{"formula": "O vacancy with added 2 H near the interface of La-doped HfO2/SiO2 on Si(001)", "case": "0.2 Å into amorphous HfO2 from interface 2, the first SiO2/HfO2 interface", "xc": "r2SCAN", "remark": "one site in one model; one charge is only metastable; the same calculation in HSE06 missed its lab check", "+2/+1 CTL with respect to the VBM of Si [eV]": 1.76, "+1/0 CTL with respect to the VBM of Si [eV]": -0.58}
{"formula": "Si–Si bond cleavage in the SiGe cluster model Si(OH)3-Si(SiH3)2GeH3 by HF2⁻ in aqueous solution", "case": "plus 3 explicit H2O, etchant conc. 1 M, proceeding associatively", "xc": "LC-ωPBE-D3(BJ)/SMD//B3LYP-D4", "remark": "this method missed its lab check", "ΔGRC relative to isolated reactants (T = 25 °C) [kJ/mol]": 7.8, "Gibbs energy of activation for TS1 measured from the separated reactants (Si-F formation and H transfer, 25 °C) [kJ/mol]": 45.3, "ΔG for forming the first intermediate, an adduct, from the separate reactants at 25 °C [kJ/mol]": 30.2, "Gibbs free energy ΔG at 25 °C of the second transition state, in which the Si–Si bond breaks, referenced to infinitely separated reactants [kJ/mol]": 49.3, "ΔG of the second intermediate vs. separated reactants (bond broken, new group bound to the center, 25 °C) [kJ/mol]": 28.9, "Gibbs free energy of TS3 (H transfer) relative to the separated reactants at 25 °C [kJ/mol]": 35.3}
{"formula": "zinc blende gallium arsenide", "case": "arsenic vacancy paired with arsenic-site silicon (V_As–Si_As), overall spin moment 1 μB when the defect charge is +1, 0 μB when it is 0", "xc": "r2SCAN", "remark": "one charge is never the lowest (negative U); one vibration describes it poorly; one charge would lose its carrier to a band; from an extrapolated curve; such barriers missed their lab check, and real ones can be far lower", "Marcus activation energy for electron capture by the defect in charge state +1 [eV]": 0.09, "activation barrier for capture of a hole at charge 0, Marcus model [eV]": 0.20}
{"formula": "clean Co(0001) surface", "case": "surface Co atom (bonded to H and 9 Co, and to B of the adsorbate; 0.1 Å above the adsorbate-free surface's top heavy atom; one of 2 alike) beside the adsorbed product of the step B2H6 → H* + B2H5* (B2H6 dissociates at its B-H bond), at a coverage of 1.19/nm²", "xc": "r²SCAN ΔSCF on r²SCAN+rVV10 geometries", "remark": "its lab check passed, but had no case like this; its calibration, in a metal, may not carry over; the product may have lower forms; about the mean of a spin-split line", "Co 2p3/2 binding energy (referenced to the Fermi level, calibrated to one measured line) [eV]": 778.37}
{"formula": "IrO2 (iridium oxide)", "sg": "P42/mnm, no. 136", "case": "calcium diffusing by the vacancy mechanism, occupying the Ir lattice site, associated with a missing Ir atom", "xc": "RPBE on r²SCAN geometries", "remark": "the same calculation in r2SCAN missed its lab check; a structure wasn't relaxed in its final electronic state", "extrinsic diffusion activation energy (fixed vacancy concentration) [eV]": 4.15}
{"formula": "amorphous In-Zn-O with In:Zn = 1:3", "case": "Zn atom (bonded to 5 O; 2.50 Å from the defect) at interstitial H (charge -1; as a hydroxyl; nearest metals Zn at 2.3 Å, Zn at 2.4 Å, Zn at 2.5 Å, Zn at 2.5 Å and Zn at 2.5 Å)", "xc": "r2SCAN", "remark": "such values missed their lab check; a learned potential made the glass; it may ionize in a larger cell; metals trap two of the electrons, and in HSE06 such forms are almost never as stable as charge +1", "⁶⁷Zn NMR quadrupolar coupling parameter C_Q [MHz]": 19.3, "EFG asymmetry parameter η": 0.35}
{"formula": "gas-phase oxidative addition Ru(cymene) + HF → RuH(cymene)F", "case": "cymene: p-cymene", "xc": "transition-state theory with Eckart tunneling on PW6B95-D3(BJ)//ωB97X-D3(BJ) (ωB97X-V for some structures)", "remark": "the same calculation in ωB97M-V missed its lab check on rates; needs a change of spin, so may be far slower; may be far slower at low pressure", "base-10 logarithm of the bimolecular rate constant in cm³ molecule⁻¹ s⁻¹ for the triplet path at 100 °C in the high-pressure limit": -16.3, "base-10 logarithm of the bimolecular rate constant in cm³ molecule⁻¹ s⁻¹ for the triplet path at 200 °C in the high-pressure limit": -15.5, "base-10 logarithm of the bimolecular rate constant in cm³ molecule⁻¹ s⁻¹ for the triplet path at 300 °C in the high-pressure limit": -15.0, "base-10 logarithm of the bimolecular rate constant in cm³ molecule⁻¹ s⁻¹ for the triplet path at 400 °C in the high-pressure limit": -14.6}
{"formula": "amorphous Ga-Zn-O with Ga:Zn = 5:1", "case": "Ga atom (bonded to 4 O; 3.85 Å from the defect) at interstitial H (charge -1; as H on metal; nearest metals Ga at 1.6 Å, Ga at 1.6 Å, Ga at 2.9 Å, Ga at 3.0 Å and Ga at 3.3 Å)", "xc": "LAK on r²SCAN geometries", "remark": "such values missed their lab check; a learned potential made the glass; usually not the lowest form at this charge", "⁷¹Ga quadrupole coupling constant (C_Q) [MHz]": 32.6}
{"formula": "uncoated rutile-phase GeO2(110)", "case": "ordered monolayer of the phosphonic acid C6H7O3P (R-PO(OH)2 → RPO3H* + H*, R = phenyl, H* on a surface anion), packing density 2.8 molecules/nm², 1 per supercell", "xc": "r²SCAN+rVV10 on rev-vdW-DF2 geometries", "remark": "not checked against measurements; sensitive to the slab's thickness", "ΔE_rxn per molecule (vs uncoated surface + gas, negative if favourable) [eV]": -3.74}
{"formula": "scission of surface-bound CCHCO into surface-bound CHC and CO on Pt(111)", "xc": "optB88-vdW//rev-vdW-DF2", "remark": "not checked against measurements", "reaction energy at infinite separation of the adsorbed species [eV]": 0.07}
{"formula": "the reaction SiCl* + H* → HCl* + Si* on Si/Ti-terminated Ti5Si3(0001)", "xc": "RPBE//rev-vdW-DF2", "remark": "not checked against measurements; the program warned about an electronic state", "reaction energy at infinite separation of the adsorbed species [eV]": 2.06}
{"formula": "amorphous phase of InGaZnO4 (3 K/ps quench)", "case": "O atom (bonded to 1 In and 3 Ga; to 1 In and 2 Ga without the defect; 3.62 Å from the defect) at interstitial H (charge -1; as a hydroxyl; nearest metals Zn at 2.5 Å, In at 2.6 Å, In at 2.7 Å, In at 2.7 Å and In at 2.7 Å)", "xc": "LAK on r²SCAN geometries", "remark": "such values missed their lab check; a learned potential made the glass; metals trap two of the electrons, and in HSE06 such forms are almost never as stable as charge +1; includes a lasting rearrangement of the glass", "¹⁷O QCC (C_Q) [MHz]": 2.15}
{"formula": "product complex of the gas-phase reaction CoCp2 + SiCl(OSiH3)3 → CoCpCl + Si(OSiH3)3(cyclo[CHCHCHCHCH])", "case": "doublet; second reactant: a molecular model of a chloride; surface modeled: silica", "xc": "ωB97X-D3(BJ)", "relative entropy at 298 K and 1 bar (vs. separated reactants) [J/(mol K)]": -209.6, "Hirshfeld charge of the first reactant fragment [e]": 0.27, "spin density summed over the first reactant's atoms": 0.98}
{"formula": "initially clean Ru(0001) with 1.3 S atoms added per nm²", "case": "recoil ejection of S from the surface, outermost surface S, 3-fold coordinated to Ru, kicked straight out along the normal, lateral cell area 0.76 nm², 0 K", "xc": "r2SCAN", "remark": "this method missed its lab check on differences between elements' cohesive energies", "energy required to fully detach neutral S without re-optimisation of any atomic positions [eV]": 6.06}
{"formula": "hydroxylated monoclinic HfO2(001) surface (7.6 bridging OH/nm²)", "case": "F atom (bonded to Si; F-Si 1.64 Å) of intact adsorbed SiF4, at a coverage of 0.95/nm²", "xc": "HSE06 ΔSCF on r²SCAN+rVV10 geometries", "remark": "not checked against measurements", "F 1s BE shift (reference: F attached to Si in SiF4 vapor) [eV]": -3.91}
{"formula": "monoclinic zirconia", "case": "zirconium-site titanium paired with zirconium-site silicon (Ti_Zr–Si_Zr), charge +1, spin 1/2, about C1 symmetry, nucleus: O with 3 Zr at 2.12 to 2.24 Å and 1 O at 2.14 Å, with the most spin", "xc": "r²SCAN on HSE06 geometries", "remark": "a lower, rearranged state exists; in a test radical the isotropic part was over 25% off the all-electron value", "¹⁷O A_iso [MHz]": -105, "anisotropic part b of the ¹⁷O hyperfine interaction (A∥ = a_iso + 2b) [MHz]": -85.2}
{"formula": "amorphous In-Ga-O with In:Ga = 1:2", "case": "O atom (bonded to 3 In and 1 Ga; to 2 In and 1 Ga without the defect; 2.60 Å from the defect) at interstitial H (charge -1; as H on metal; nearest metals In at 1.9 Å, In at 2.0 Å, Ga at 3.2 Å, Ga at 3.2 Å and In at 3.5 Å)", "xc": "r2SCAN", "remark": "not checked against measurements; a learned potential made the glass; usually not the lowest form at this charge; includes a lasting rearrangement of the glass; without the cell's charged background, about 0.2 eV higher per unit of positive charge; with the core hole its sign may differ", "O 1s BE shift (initial state only) vs. mean O BE of the defect-free film [eV]": 0.15, "O 1s binding energy shift in the initial-state approximation, relative to the same atom without the defect [eV]": 0.36}
{"formula": "hydroxylated anatase TiO2(001), with 4.7 terminal OH per nm²", "case": "F atom (bonded to Ti of the surface; one of 2 alike) of reacted F2 (split into 2 × F (on Ti)), coverage 0.78 per nm²", "xc": "r²SCAN on r²SCAN+rVV10 geometries", "remark": "the real surface's full reconstruction is left out; other products may be lower", "F Bader charge (ground state) [e]": -0.61, "final-state Bader charge of F, including the core-hole charge [e]": 0.05, "Bader electron gain ΔN of the adsorbate in response to core ionization (overestimates the transferred charge)": 0.33}
{"formula": "interstitial hydrogen in amorphous indium tin zinc oxide (In:Sn:Zn = 4:1:1)", "case": "independent structural model 6 with 150 atoms", "xc": "DD-PBE0 + transition-state theory with r²SCAN prefactors", "remark": "a learned potential made the glass; the activation energy is too high, to judge by measurements on In-Ga-Zn oxides", "base-10 logarithm of the defect diffusivity in cm²/s at 100 °C in the +1 charge state": -20.0, "base-10 logarithm of the defect diffusivity in cm²/s at 200 °C in the +1 charge state": -16.1, "base-10 logarithm of the defect diffusivity in cm²/s at 300 °C in the +1 charge state": -13.5, "base-10 logarithm of the defect diffusivity in cm²/s at 400 °C in the +1 charge state": -11.6}
{"formula": "wurtzite ZnO with Na on 8.33% of the cation sites and compensating vacancies on 4.17% of the O sites", "case": "stress-free, one quasi-random Zn44Na4O46 cell, lowest unconstrained path found for polarization reversal in 48 formula units", "xc": "r²SCAN+rVV10", "average volume per cation in the transition-state structure [Å³]": 24.46, "axial ratio c/a at the transition state": 1.600, "theoretical Eg (at the transition state) [eV]": 1.03}
{"formula": "SiH3Cl* dissociation into SiH2Cl* and H* on Si-terminated CoSi2(111) with 5.4 preadsorbed Co atoms per nm²", "case": "surface cell area 1.12 nm²", "xc": "r²SCAN+rVV10//rev-vdW-DF2", "remark": "the same calculation in rev-vdW-DF2 missed its lab check on clean surfaces' barriers; may include the slab's own magnetism; DFT didn't follow the whole path", "activation barrier for the back reaction starting from separately adsorbed products [eV]": 0.56, "transition-state level on the energy profile, with the gas-phase reactant as zero [eV]": -2.40}
{"formula": "Mo3Al", "sg": "Pm-3n", "case": "Zr migration by the vacancy mechanism, on Mo's site, paired with a vacancy of Mo, rich limits set by the pure elements or spontaneous vacancies, ignoring other compounds", "xc": "r2SCAN", "remark": "this method missed its lab check; an upper bound; diffusion in real samples may be far faster", "Mo-rich activation energy for diffusion via equilibrium vacancies [eV]": 6.70, "Al-rich activation energy for diffusion via equilibrium vacancies [eV]": 6.36}
{"formula": "clean W(110) surface", "case": "F atom (bonded to W; F-W 1.87 Å) of intact adsorbed WF6, at a coverage of 0.88/nm²", "xc": "PBEsol ΔSCF on r²SCAN+rVV10 geometries", "remark": "its lab check passed, but had no case like this; at best metastable, as a reacted form is lower; a charge-transfer final state, so the main line may lie higher", "F 1s binding energy (referenced to the Fermi level, calibrated to one measured line) [eV]": 683.99}
{"formula": "4H-silicon carbide", "case": "antisite silicon on the carbon sublattice paired with antisite silicon on the carbon sublattice (Si_C–Si_C), 4H polytype, charge +1, spin 1/2, on the hexagonal site of C and the hexagonal site of C, about Cs symmetry, nucleus: Si with 4 C at 1.86 to 1.89 Å, 3.75 Å from the atom with the most spin, mean of 2 alike", "xc": "DD-PBE0 on HSE06 geometries", "local spin population from Voronoi analysis [electrons]": 0.004}